Simulation summary

* CoSi2 (Fm-3m, no. 225), exchange of a host Si atom with a neighboring Si vacancy, 2.66 Å jump with fractional vector 0, 0, 0.5: DFT (PBEsol) (remark: not checked against measurements; may depend on the cell's size) migration barrier 1.69 eV
* alpha-Al2O3 (R-3c, no. 167), (V(Al) + N(O)) complex, charge +4, C1 symmetry: PBEsol at r2SCAN's lattice minimum N-O bond distance at the defect site 1.207 Å